Simulation summary

* Ag2ZrTeO6 (R-3): harmonic phonons in HSE06 (as a correction to r2SCAN's) 1D u_rms (Zr, 298 K, HSE06) 0.058 Å, average vibrational frequency of Zr (HSE06) 212 1/cm